Simulation summary

tetragonal CoPd₄ (I4/mmm, tetragonal), spins parallel by DFT-LDA => mean density of states in a window of roughly ±0.4 eV centred on EF 1.345 states/eV per atom, spin polarisation near the Fermi level -28.42 %, maximum atom-resolved spin moment 1.964 μ_B
rhombohedral Co₅NiPd₂ (R3m, rhombohedral) by r2SCAN meta-GGA (remark: doubtful: the average over energy may be far from the value at the Fermi level itself, and can even change the other way) => mean density of states in a window of roughly ±0.2 eV centred on EF 0.906 states/eV per atom
triclinic C₁₇H₁₀N₅O₈Se₄ (P-1, triclinic) by DD-r2SCANH (remark: doubtful: the k-mesh, or the interpolation on it, may be too coarse) => theoretical energy band gap 1.58 eV
Hf3SSeTe4 (P3m1), -0.8% biaxial strain in the (0001) plane by mTASK => mean density of states in a window of roughly ±0.2 eV centred on EF 0.097 states/eV per atom
cubic Al₄Hf₄NiPd₇ (P-43m, cubic) by MACE-MPA-0 (machine-learned potential) => formation energy per atom -0.80 eV/atom
HfFeNi6 (P4/mmm), -1% uniaxial strain along [001] by r2SCAN meta-GGA => magnetization M 0.65 μ_B/atom
LiZrRhSi (F-43m) by r2SCAN-L => atomic volume 14.7 Å^3/atom
monoclinic AgCu₂Ru (P2/m, monoclinic) by MACE-MPA-0 (machine-learned potential) => Voigt–Reuss–Hill shear modulus 53.93 GPa, Young's modulus (Voigt–Reuss–Hill average) 144.3 GPa, polycrystalline Poisson's ratio ν (Hill average) 0.338, longitudinal sound velocity vl (polycrystalline) 4.724 km/s, polycrystalline shear wave velocity 2.338 km/s, θD from the mean sound velocity 323.1 K
tetragonal AgGa₂NiZn₄ (P4/mmm, tetragonal) by HSE06 hybrid DFT => mean density of states in a window of roughly ±0.2 eV centred on EF 0.245 states/eV per atom
tetragonal FHHg (P4/nmm, tetragonal) by DFT (PBEsol) => mean density of states in a window of roughly ±0.2 eV centred on EF 0.177 states/eV per atom
Mo2GaC (R3m) by DFT (PBEsol) => formation energy per atom -0.19 eV/atom
CdMoIr2 (P4/mmm) by HSE06 hybrid DFT => mean density of states in a window of roughly ±0.2 eV centred on EF 0.407 states/eV per atom, average Fermi velocity 7.772 10⁵ m/s
hexagonal HfPSiZr (P-6m2, hexagonal) by PET-MAD-S 1.6 (machine-learned potential) => single-crystal elastic constant C44 121.7 GPa, polycrystalline Poisson's ratio ν (Hill average) 0.267, longitudinal sound velocity vl (polycrystalline) 5.574 km/s, polycrystalline shear wave velocity 3.145 km/s, θD from the mean sound velocity 390.6 K
tetragonal MnPd₉W₂ (P4/mmm, tetragonal) by PET-OMat-S (machine-learned potential) => atomic volume 15.2 Å^3/atom
orthorhombic CoIr₂Ni₃Pd₂Si₄ (Amm2, orthorhombic) by r2SCAN meta-GGA => crystallographic density Dx 10.60 g/cc, ⟨dNN⟩ 2.313 angstrom, unit-cell parameter a 3.509 angstrom, b 6.993 angstrom, c-axis lattice parameter 12.06 angstrom
monoclinic C₂N₄O₄S₃ (C2/c, monoclinic) by rVV10 => directionally averaged hole effective mass (harmonic mean) 3.821 m_e
BePb3S2Se2 (R3m) by OFR2 => directionally averaged hole effective mass (harmonic mean) 0.695 m_e
SeO2 (P42/mbc), -3.6% uniaxial strain along [100], other dimensions held by PBE0 => theoretical direct gap Eg,dir 5.920 eV, median optical transition energy 9.436 eV
hexagonal Co₃Ir₃W₂ (P-6m2, hexagonal), +1.5% biaxial strain in the (11-20) plane by mBEEF => magnetization M 0.47 μ_B/atom
tetragonal Ba₂H₂S (I4/mmm, tetragonal) by DFT (PBEsol) => static dielectric constant κ 13.6
KNaZnO2 (C2/m) by r2SCAN meta-GGA (remark: doubtful) => directionally averaged hole effective mass (harmonic mean) 1.161 m_e
monoclinic S₆TiVZr (Cm, monoclinic), on the lattice of ZrTiVSe6 by rVV10 => mean density of states in a window of roughly ±0.2 eV centred on EF 0.356 states/eV per atom, spin polarisation near the Fermi level 99.16 %, maximum atom-resolved spin moment 0.999 μ_B
orthorhombic GaInNa₂Te₄ (Amm2, orthorhombic) by DFT (PBEsol) => theoretical energy band gap 0.36 eV
orthorhombic Ag₂Al₆MoNi (Amm2, orthorhombic), -2% uniaxial strain along [100] by r2SCAN meta-GGA => atomic volume 14.8 Å^3/atom